DFT results

According to PBEsol ΔSCF on r2SCAN+rVV10 geometries, a surface Zr atom (bonded to 6 O, and to O of the adsorbate; 1.1 Å below the adsorbate-free surface's top heavy atom) beside the adsorbed product of the step O-Hf(NMe2)3* + H2O → O-Hf(NMe2)2(OH)* + HNMe2 (earlier: Hf(NMe2)4 binds at O-H and loses NMe2 as HNMe2) on hydroxylated monoclinic ZrO2(001), with 7.5 bridging OH per nm² (coverage 0.93 per nm²) (remark: its lab check passed, but had no case like this; the product may have lower forms; less sure for a transition metal in a compound) has a core-level Zr 3d5/2 binding-energy shift (relative to the substrate's own line) of -0.06 eV.